r²SCAN predicts that Co2InSe3 (I-4m2) has a mean atomic volume of 23.4 Å^3/atom.
r²SCAN predicts that Rb2LiYBr6 elpasolite has a mean atomic volume of 33.0 Å^3/atom.
r²SCAN gives MnCo2P (Fm-3m) a net spin moment of 1.50 μ_B/atom.
r²SCAN gives the sodium chromium selenide NaCr5Se8 (C2/m) a computed E_gap of 0.28 eV.
r²SCAN predicts that BaSr2W2O9 (R-3m) has a mean atomic volume of 13.2 Å^3/atom.
HSEsol predicts that LiAlGeSe4 (I-4) has a computed direct band gap of 3.27 eV, a density of 4.17 g/cc and an E_compound − E_competing phases of 11 meV atom⁻¹.
r²SCAN predicts that NbOs2Ir intermetallic (R-3m) (spin polarisation off) has an E_form of -0.30 eV atom⁻¹.
r2SCAN+rVV10 predicts that AgPbSF (P4bm) has an E_form of -1.18 eV atom⁻¹.
r²SCAN predicts that Rh2Pt7B (R3m) has a density of 18.55 g/cc, a cohesive energy E_c of 5.78 eV atom⁻¹ and a D(E_F) of 1.47 per eV per atom.
r2SCAN+rVV10 gives Ag3I2Br (P-3m1) a mean atomic volume of 26.4 Å^3/atom.
r²SCAN gives NbAu5Ga2 intermetallic (Pmc2_1) (spin polarisation off) an E_form of -0.09 eV atom⁻¹.
HSE predicts that ordered Rb0.5Na0.5O (Pmmn) has a computed E_gap of 4.10 eV.
r2SCAN+rVV10 predicts that MgH4TeO6 (P1) has a mean atomic volume of 8.3 Å^3/atom.
GGA-PBE gives BaTa2O6 (C2/m) a density of 6.83 g/cc, an E_compound − E_competing phases of 47 meV atom⁻¹ and a cohesive energy E_c of 7.07 eV atom⁻¹. Measurements on BaTa2O6 (hexagonal, P6/mmm) find a density of 7.65 g/cm³ (experimental density).
GGA-PBE predicts that Sc3Ru3PS2 (P-62m) has an E_form of -1.08 eV atom⁻¹.
RPBE predicts that UMo4Ir15 intermetallic (R-3m) (compare: mixture) has a GGA-RPBE atomic volume of 15.23 Å^3/atom and a RPBE enthalpy of formation ΔH_f at 0 K of -0.364 eV atom⁻¹.